Simulation summary

[r²SCAN+SOC] hexagonal SrGaPO (space group P63mc, no. 186), holes: Seebeck coefficient (1e+18 cm⁻³ doping, 600 K) = 621 uV/K, Seebeck coefficient (1e+19 cm⁻³ doping, 600 K) = 424 uV/K, Seebeck coefficient (1e+20 cm⁻³ doping, 600 K) = 237 uV/K, Seebeck coefficient (1e+21 cm⁻³ doping, 600 K) = 79 uV/K
[HSE06+SOC] cubic ZnTa2N4 (space group Fd-3m, no. 227), holes: Seebeck coefficient (1e+18 cm⁻³ doping, 600 K) = 614 uV/K, Seebeck coefficient (1e+19 cm⁻³ doping, 600 K) = 418 uV/K, Seebeck coefficient (1e+20 cm⁻³ doping, 600 K) = 242 uV/K, Seebeck coefficient (1e+21 cm⁻³ doping, 600 K) = 128 uV/K